Computed values

## rhombohedral GaAlO3 [#161]
a fit to the RPA's screening (on r2SCAN's bands) results
reciprocal screening length: 1.51 Å⁻¹

## Ba3Pb2TiO9 [P-3m1]
HSE06 hybrid DFT results
volume per atom: 14 Å3/atom

## PbSb2O6-type SrSb2O6 [P-31m]
G0W0@r2SCAN (with r2SCAN's spin-orbit coupling added) results
calculated G0W0+SOC direct band gap: 5.95 eV
calculated Eg,dir − Eg (G0W0+SOC): 0.26 eV

## tetragonal Ba4La2Fe3GaO12F2 [#99]
r2SCAN+U results
crystal density: 6.22 g/cc
formation energy ΔEcp relative to the most competing phases: 45 meV/atom

## monoclinic Hf5NbC5 [#12], (010) surface
r2SCAN meta-GGA results
vacuum work function: 3.4 eV

## rhombohedral Sm6WO12 [#148]
HSE06 hybrid DFT results
volume per atom: 14 Å3/atom

## orthorhombic K4NaCuO3 [#71]
r2SCAN+rVV10 results
formation enthalpy: -1.2 eV per atom

## hexagonal CsYAu4 [#191]
r2SCAN meta-GGA results
compression modulus: 44 GPa

## cubic perovskite AgNiF3
r2SCAN meta-GGA results
largest local moment: 1.68 μ_B
μ_0M_s: 0.00 T
E(lowest non-FM order) − E(FM): -119 meV per magnetic atom

## monoclinic Cu4CdZnGe2O8 [#3], (010) surface
r2SCAN meta-GGA results
surface energy per unit area: 0.8 J/m^2

## orthorhombic ReAl6 [#63]
r2SCAN meta-GGA results
volume per atom: 16 Å3/atom

## NiPt3Si4 [P21/m], (012) surface, no spin
r2SCAN meta-GGA results
vacuum work function: 5.0 eV

## orthorhombic BeZnGa2As2Te2 [#17]
r2SCAN meta-GGA results
volume per atom: 24 Å3/atom

## tetragonal Ta13Nb2Tl [#129]
r2SCAN meta-GGA results
volume per atom: 19 Å3/atom

## ThZnAsN [P63mc]
r2SCAN meta-GGA results
lowest E_f (antisite pair): 4.07 eV

## triclinic U4V2O13(SeO4)4 [#2]
r2SCAN+D4 results
magnetic moment: 0.0 μB/atom

## Gd2Ge2O7 [Fd-3m], (111) surface
r2SCAN meta-GGA results
remark: may be polar
surface energy per unit area: 1.6 J/m^2

## tetragonal Pd2Cu3Hg2 [#107], (001) surface
r2SCAN meta-GGA results
surface energy per unit area: 1.0 J/m^2

## monoclinic Al3TeS2 [#8]
HSEsol results
magnetic moment: 0.0 μB/atom

## rhombohedral UB6O12 [#148], (3-1-21) surface
r2SCAN+rVV10 results
remark: about 1.4 eV less on a face of like energy
ionization potential (semilocal DFT): 8.90 eV
electron affinity (semilocal DFT): 6.66 eV

## orthorhombic KPtSn [#62], (101) surface
r2SCAN meta-GGA results
remark: on (101), C next to K and Pt, O to K, Pt and Sn
activation barrier Ea for dissociative adsorption of CO2(g) calculated with the r2SCAN functional: 0.34 eV
Ea(CO2* dissociation, r2SCAN): 1.75 eV
r²SCAN transition state energy for dissociative chemisorption of CO2: 0.34 eV

## hexagonal ScReC2 [#194]
r2SCAN meta-GGA results
elastic shear modulus: 197 GPa
elastic modulus: 481 GPa

## tetragonal Tl2Mg15Be15S32 [#81]
r2SCANh results
magnetic moment: 0.0 μB/atom

## rhombohedral Sr6ScAl(BO3)6 [#148]
r2SCAN meta-GGA results
compression modulus: 99 GPa